First-principles data

scalar-relativistic r2SCAN gives the Ge + Re system (two neutral atoms in free space) (for the lowest-energy unrestricted determinant found) an expectation value of S² (0.8 Å apart) of 0.75, an expectation value of S² (0.9 Å apart) of 0.76, an expectation value of S² (1 Å apart) of 0.76, an expectation value of S² (1.1 Å apart) of 0.76, an expectation value of S² (1.2 Å apart) of 0.75 and an expectation value of S² (1.3 Å apart) of 3.76.
scalar-relativistic r2SCAN predicts that a system of two uncharged B atoms in free space (for the lowest-energy unrestricted determinant found) has an expectation value of S² (0.05 Å apart) of 0.00, an expectation value of S² (0.07 Å apart) of 0.00, an expectation value of S² (0.1 Å apart) of 0.00, an expectation value of S² (0.125 Å apart) of 0.00, an expectation value of S² (0.15 Å apart) of 0.00 and an expectation value of S² (0.2 Å apart) of 0.00.
scalar-relativistic r2SCAN gives the Ni + Tc system (two neutral atoms in free space) (for the lowest-energy unrestricted determinant found) an expectation value of S² (0.3 Å apart) of 3.75, an expectation value of S² (0.35 Å apart) of 3.75, an expectation value of S² (0.4 Å apart) of 3.75, an expectation value of S² (0.45 Å apart) of 3.76, an expectation value of S² (0.5 Å apart) of 3.76 and an expectation value of S² (0.6 Å apart) of 3.77.
scalar-relativistic r2SCAN predicts that the As + In system (two neutral atoms in free space) (for the lowest-energy unrestricted determinant found) has an expectation value of S² (1.3 Å apart) of 0.00, an expectation value of S² (1.4 Å apart) of 0.00, an expectation value of S² (1.5 Å apart) of 0.00, an expectation value of S² (1.6 Å apart) of 0.00, an expectation value of S² (1.8 Å apart) of 0.00 and an expectation value of S² (2 Å apart) of 2.01.
scalar-relativistic r2SCAN gives the Y + Ta system (two neutral atoms in free space) (for the lowest-energy unrestricted determinant found) an expectation value of S² (0.35 Å apart) of 6.00, an expectation value of S² (0.4 Å apart) of 0.00, an expectation value of S² (0.45 Å apart) of 0.00, an expectation value of S² (0.5 Å apart) of 0.00, an expectation value of S² (0.6 Å apart) of 0.00 and an expectation value of S² (0.7 Å apart) of 0.00.
scalar-relativistic r2SCAN gives the He + Sn system (two neutral atoms in free space) (for the lowest-energy unrestricted determinant found) an expectation value of S² (2.4 Å apart) of 2.01 and an expectation value of S² (2.6 Å apart) of 2.01.
scalar-relativistic r2SCAN gives the I + Xe system (two neutral atoms in free space) (for the lowest-energy unrestricted determinant found) an expectation value of S² (0.8 Å apart) of 8.75, an expectation value of S² (0.9 Å apart) of 1.56, an expectation value of S² (1 Å apart) of 0.75, an expectation value of S² (1.1 Å apart) of 0.75, an expectation value of S² (1.2 Å apart) of 0.75 and an expectation value of S² (1.3 Å apart) of 0.75.
scalar-relativistic r2SCAN gives an isolated pair of neutral Se and Rh atoms (lowest electronic state found, spin-unrestricted) an expectation value of S² (0.7 Å apart) of 0.76, an expectation value of S² (0.8 Å apart) of 0.76, an expectation value of S² (0.9 Å apart) of 0.75, an expectation value of S² (1 Å apart) of 3.76, an expectation value of S² (1.1 Å apart) of 3.76 and an expectation value of S² (1.2 Å apart) of 3.76.
scalar-relativistic r2SCAN gives an isolated pair of neutral He and Tc atoms (lowest electronic state found, spin-unrestricted) an expectation value of S² (0.07 Å apart) of 0.77, an expectation value of S² (0.1 Å apart) of 3.75, an expectation value of S² (0.125 Å apart) of 3.75, an expectation value of S² (0.15 Å apart) of 3.75, an expectation value of S² (0.2 Å apart) of 3.75 and an expectation value of S² (0.25 Å apart) of 3.75.
scalar-relativistic r2SCAN gives the C + Ar system (two neutral atoms in free space) (for the lowest-energy unrestricted determinant found) an expectation value of S² (0.1 Å apart) of 6.00, an expectation value of S² (0.125 Å apart) of 2.01, an expectation value of S² (0.15 Å apart) of 2.00, an expectation value of S² (0.2 Å apart) of 0.00, an expectation value of S² (0.25 Å apart) of 0.00 and an expectation value of S² (0.3 Å apart) of 0.00.
scalar-relativistic r2SCAN predicts that an isolated pair of neutral Mo and Hf atoms (lowest electronic state found, spin-unrestricted) has an expectation value of S² (1.4 Å apart) of 0.00, an expectation value of S² (1.5 Å apart) of 0.00, an expectation value of S² (1.6 Å apart) of 2.00, an expectation value of S² (1.8 Å apart) of 2.01, an expectation value of S² (2 Å apart) of 2.09 and an expectation value of S² (2.2 Å apart) of 2.34.
scalar-relativistic r2SCAN gives an isolated pair of neutral W and Hg atoms (lowest electronic state found, spin-unrestricted) an expectation value of S² (1.6 Å apart) of 6.16, an expectation value of S² (1.8 Å apart) of 6.30, an expectation value of S² (2 Å apart) of 12.02, an expectation value of S² (2.2 Å apart) of 12.02, an expectation value of S² (2.4 Å apart) of 12.02 and an expectation value of S² (2.6 Å apart) of 12.02.